DFT results

harmonic transition-state theory on r2SCAN+rVV10//rev-vdW-DF2 predicts that AlCl₂F* → AlClF* + Cl* on Al/Ni-terminated NiAl(110) (remark: the same calculation in rev-vdW-DF2 missed its lab check on barriers) has a lg(k_fwd/s⁻¹) at 200 °C of 8.9, a lg(k_fwd/s⁻¹) at 300 °C of 9.7, a lg(k_fwd/s⁻¹) at 400 °C of 10.2, a log10 kb (s⁻¹ per site, unit coverages) at 300 °C of 10.8 and a log10 of the reactive sticking coefficient at 300 °C of 0.0.

harmonic transition-state theory on RPBE//rev-vdW-DF2 gives the reaction Ni(CO)4* + O* → Ni(CO)3* + CO2* on Ni(111) (remark: the barrier may be far too high, as the path may not begin at the reactant's lowest pose; only an estimate, as no saddle converged; a reactant or product has no intact minimum) a common logarithm of the rate constant of the forward reaction in s⁻¹ per site, at 200 °C and unit coverages of 0.6, a common logarithm of the rate constant of the forward reaction in s⁻¹ per site, at 300 °C and unit coverages of 2.7 and a common logarithm of the rate constant of the forward reaction in s⁻¹ per site, at 400 °C and unit coverages of 4.2.

harmonic transition-state theory on r2SCAN+rVV10//rev-vdW-DF2 predicts that BCl* → B* + Cl* on Co(0001) (remark: the same calculation in rev-vdW-DF2 missed its lab check on barriers) has a lg(k_fwd/s⁻¹) at 200 °C of 2.4, a lg(k_fwd/s⁻¹) at 300 °C of 4.1, a lg(k_fwd/s⁻¹) at 400 °C of 5.3 and a log10 kb (s⁻¹ per site, unit coverages) at 300 °C of 6.3.

harmonic transition-state theory on optB88-vdW//rev-vdW-DF2 gives the reaction RuF3* → RuF2* + F* on Ru(0001) (remark: the same calculation in rev-vdW-DF2 missed its lab check on barriers) a lg(k_fwd/s⁻¹) at 200 °C of 8.9, a lg(k_fwd/s⁻¹) at 300 °C of 9.7, a lg(k_fwd/s⁻¹) at 400 °C of 10.3 and a log10 kb (s⁻¹ per site, unit coverages) at 300 °C of 9.0.

harmonic transition-state theory on optB88-vdW//rev-vdW-DF2 gives the surface step C₂H₂* + O* → CHC* + OH* on the (111) face of iridium (remark: the same calculation in rev-vdW-DF2 missed its lab check on barriers) a common logarithm of the rate constant of the forward reaction in s⁻¹ per site, at 200 °C and unit coverages of -4.0, a common logarithm of the rate constant of the forward reaction in s⁻¹ per site, at 300 °C and unit coverages of -1.0, a common logarithm of the rate constant of the forward reaction in s⁻¹ per site, at 400 °C and unit coverages of 1.2 and a log10 kb (s⁻¹ per site, unit coverages) at 300 °C of 5.8.

harmonic transition-state theory on RPBE//rev-vdW-DF2 gives the reaction CH2CHCH* → CHCHCH* + H* on N/Ti-terminated TiN(100) a lg(k_fwd/s⁻¹) at 200 °C of -6.1, a lg(k_fwd/s⁻¹) at 300 °C of -3.0, a lg(k_fwd/s⁻¹) at 400 °C of -0.9 and a log10 kb (s⁻¹ per site, unit coverages) at 300 °C of 5.6.

harmonic transition-state theory on rev-vdW-DF2 predicts that the reaction W((CH3)3CN)2(CH3NCH2)(N(CH3)2)* → W((CH3)3CN)2(N(CH3)2)* + CH3NCH2* on Si-terminated tetragonal WSi2(112) (remark: this method missed its lab check on barriers; the barrier may be too low, as DFT didn't follow the whole path) has a lg(k_fwd/s⁻¹) at 200 °C of 8.7, a lg(k_fwd/s⁻¹) at 300 °C of 9.5 and a lg(k_fwd/s⁻¹) at 400 °C of 10.1.

harmonic transition-state theory on rev-vdW-DF2 predicts that the surface reaction AlH(CH₃)₂(ads) + TiBr₄(ads) → AlH(CH₃)₂Br(ads) + TiBr₃(ads) on Al-terminated Al₃Ti(110) (remark: this method missed its lab check on barriers; the program warned about an electronic state) has a common logarithm of the rate constant of the forward reaction in s⁻¹ per site, at 200 °C and unit coverages of 10.0, a common logarithm of the rate constant of the forward reaction in s⁻¹ per site, at 300 °C and unit coverages of 10.6, a common logarithm of the rate constant of the forward reaction in s⁻¹ per site, at 400 °C and unit coverages of 10.9 and a log10 kb (s⁻¹ per site, unit coverages) at 300 °C of 11.2.

harmonic transition-state theory on RPBE//rev-vdW-DF2 gives MoF₂* → MoF* + F* on Mo(110) precovered with 3.6 F/nm² (1.12 nm² of surface per periodic cell) a lg(k_fwd/s⁻¹) at 200 °C of 2.6, a lg(k_fwd/s⁻¹) at 300 °C of 4.5, a lg(k_fwd/s⁻¹) at 400 °C of 5.8 and a log10 kb (s⁻¹ per site, unit coverages) at 300 °C of 3.9.

harmonic transition-state theory on rev-vdW-DF2 gives the *Al(N(CH₃)₂)3 + *ScI₃ → *Al(N(CH₃)₂)3I + *ScI₂ step over the Al–Sc-terminated Al₃Sc (111) facet (remark: this method missed its lab check on barriers) a common logarithm of the rate constant of the forward reaction in s⁻¹ per site, at 200 °C and unit coverages of -1.3, a common logarithm of the rate constant of the forward reaction in s⁻¹ per site, at 300 °C and unit coverages of 1.0, a common logarithm of the rate constant of the forward reaction in s⁻¹ per site, at 400 °C and unit coverages of 2.6 and a log10 kb (s⁻¹ per site, unit coverages) at 300 °C of 12.4.

harmonic transition-state theory on optB88-vdW//rev-vdW-DF2 gives loss of one H atom from adsorbed CHNH to the surface, forming HCN* and H*, on Si-terminated NbSi₂(101̄2) (remark: the same calculation in rev-vdW-DF2 missed its lab check on barriers; the surface itself rearranges) a lg(k_fwd/s⁻¹) at 200 °C of 5.0, a lg(k_fwd/s⁻¹) at 300 °C of 6.5, a lg(k_fwd/s⁻¹) at 400 °C of 7.5 and a log10 kb (s⁻¹ per site, unit coverages) at 300 °C of 2.8.

harmonic transition-state theory on RPBE//rev-vdW-DF2 gives the reaction cyclo[C(C)CCHCHCH]* → CCHCHCHCC* on Rh(211) a lg(k_fwd/s⁻¹) at 200 °C of 6.0, a lg(k_fwd/s⁻¹) at 300 °C of 7.3, a lg(k_fwd/s⁻¹) at 400 °C of 8.3 and a log10 kr (s⁻¹) for the reverse reaction at 300 °C of 2.3.

harmonic transition-state theory on optB88-vdW//rev-vdW-DF2 gives the elementary step SiHN(CH₃)₂* + * → N(CH₃)₂* + SiH* on Si-terminated CoSi₂(111) (remark: the same calculation in rev-vdW-DF2 missed its lab check on barriers) a lg(k_fwd/s⁻¹) at 200 °C of 7.6, a lg(k_fwd/s⁻¹) at 300 °C of 8.6, a lg(k_fwd/s⁻¹) at 400 °C of 9.3 and a log10 kb (s⁻¹ per site, unit coverages) at 300 °C of 10.3.

harmonic transition-state theory on r2SCAN+rVV10//rev-vdW-DF2 gives AlBr₂* ⟶ AlBr* + Br* at the Al-terminated (110) facet of γ-phase TiAl (remark: the same calculation in rev-vdW-DF2 missed its lab check on barriers; the slab's lower magnetic state isn't used) a lg(k_fwd/s⁻¹) at 200 °C of 9.0, a lg(k_fwd/s⁻¹) at 300 °C of 9.6, a lg(k_fwd/s⁻¹) at 400 °C of 10.0 and a log10 kb (s⁻¹ per site, unit coverages) at 300 °C of 11.5.

harmonic transition-state theory on r2SCAN+rVV10//rev-vdW-DF2 gives the reaction SiF2N(CH3)2* → SiFN(CH3)2* + F* on Ni-terminated δ-Ni2Si(100) (axes b < a < c) (remark: the same calculation in rev-vdW-DF2 missed its lab check on barriers) a lg(k_fwd/s⁻¹) at 200 °C of 0.7, a lg(k_fwd/s⁻¹) at 300 °C of 2.8, a lg(k_fwd/s⁻¹) at 400 °C of 4.2 and a log10 kb (s⁻¹ per site, unit coverages) at 300 °C of 8.6.

harmonic transition-state theory on r2SCAN+rVV10//rev-vdW-DF2 gives the reaction CH2NH2* → CH2* + NH2* on Si/Ti-terminated C54-TiSi2(131) (axes a < b < c) (remark: the same calculation in rev-vdW-DF2 missed its lab check on barriers) a lg(k_fwd/s⁻¹) at 200 °C of 4.7, a lg(k_fwd/s⁻¹) at 300 °C of 6.2, a lg(k_fwd/s⁻¹) at 400 °C of 7.3 and a log10 kb (s⁻¹ per site, unit coverages) at 300 °C of -2.2.